Computed values

With optB88-vdW//rev-vdW-DF2, we obtain for the reaction SiBrI2* → SiBrI* + I* on Si-terminated HfSi(210) (axes b < c < a) (remark: not checked against measurements) a surface reaction energy ΔE, each adsorbate in its own cell of -0.36 eV.
Calculations on the reaction HCOOH* → COOH* + H* on Ru(0001) precovered with 1.3 DMBD per nm² (1.59 nm² cell, dmbd: 2,3-dimethylbutadiene) with r2SCAN+rVV10//rev-vdW-DF2 (remark: not checked against measurements) yield a surface reaction energy ΔE, each adsorbate in its own cell of -1.10 eV.